Compound  Symmetry  Theory  Remark  Result
monoclinic Cd₃SeTe₂  No. 9  r2SCAN+rVV10 shifted to the HSE06 gap  -  theoretical onset above band gap 0.06 eV; onset of direct absorption at 10 per μm 2.80 eV; direct absorption at 589 nm 5.2 per μm; efficiency of an ideal solar cell 0.5 μm thick by direct absorption 30.0 %
monoclinic AgBiSnTe₃  No. 11  r2SCAN shifted to the HSE06 gap+SOC  -  theoretical onset above band gap 0.23 eV; onset of direct absorption at 10 per μm 0.91 eV; direct absorption at 589 nm 72 per μm; efficiency of an ideal solar cell 0.5 μm thick by direct absorption 17.1 %
Cs3LaTm2Te6  C2/m  r2SCAN+rVV10 shifted to the HSE06 gap  4f levels left out  theoretical onset above band gap 0.75 eV; onset of direct absorption at 10 per μm 2.90 eV; direct absorption at 589 nm 0.00 per μm; efficiency of an ideal solar cell 0.5 μm thick by direct absorption 5.7 %
monoclinic Ba₃Sb₃Sc  No. 14  r2SCAN+rVV10 shifted to the HSE06 gap  -  theoretical onset above band gap 0.05 eV; onset of direct absorption at 10 per μm 1.76 eV; direct absorption at 589 nm 16 per μm; efficiency of an ideal solar cell 0.5 μm thick by direct absorption 28.9 %
orthorhombic BiInSe₅Sr₂  No. 36  r2SCAN+rVV10 shifted to the HSE06 gap  -  theoretical onset above band gap 0.52 eV; onset of direct absorption at 10 per μm 2.88 eV; direct absorption at 589 nm 0.27 per μm; efficiency of an ideal solar cell 0.5 μm thick by direct absorption 13.8 %
monoclinic CaF₆Rh  No. 12  r2SCAN shifted to the HSE06 gap  -  theoretical onset above band gap 0.03 eV; onset of direct absorption at 10 per μm 3.56 eV; direct absorption at 589 nm 0.00 per μm; efficiency of an ideal solar cell 0.5 μm thick by direct absorption 7.4 %
rhombohedral MoN₈Na₄U₃  No. 166  r2SCAN shifted to the HSE06 gap  -  theoretical onset above band gap 0.07 eV; onset of direct absorption at 10 per μm 1.58 eV; direct absorption at 589 nm 21 per μm; efficiency of an ideal solar cell 0.5 μm thick by direct absorption 29.3 %
trigonal Br₂I₄Sn₃  No. 164  r2SCAN+rVV10 shifted to the HSE06 gap  -  theoretical onset above band gap 0.37 eV; onset of direct absorption at 10 per μm 3.29 eV; direct absorption at 589 nm 0.00 per μm; efficiency of an ideal solar cell 0.5 μm thick by direct absorption 10.9 %
orthorhombic CsHgNpTe₃  No. 63  r2SCAN+rVV10 shifted to the HSE06 gap  -  theoretical onset above band gap 0.60 eV; onset of direct absorption at 10 per μm 2.10 eV; efficiency of an ideal solar cell 0.5 μm thick by direct absorption 21.0 %
InGaUBr6  P-31c  r2SCAN+U shifted to the HSE06 gap  -  theoretical onset above band gap 0.48 eV; onset of direct absorption at 10 per μm 4.44 eV; direct absorption at 589 nm 0.27 per μm; efficiency of an ideal solar cell 0.5 μm thick by direct absorption 12.7 %
β-OsP4  P-1  r2SCAN shifted to the HSE06 gap  -  theoretical onset above band gap 0.30 eV; onset of direct absorption at 10 per μm 2.56 eV; direct absorption at 589 nm 0.00 per μm; efficiency of an ideal solar cell 0.5 μm thick by direct absorption 14.3 %
orthorhombic BFS  No. 38  r2SCAN+rVV10 shifted to the HSE06 gap  -  theoretical onset above band gap 0.37 eV; onset of direct absorption at 10 per μm 3.98 eV; direct absorption at 589 nm 0.00 per μm; efficiency of an ideal solar cell 0.5 μm thick by direct absorption 0.0 %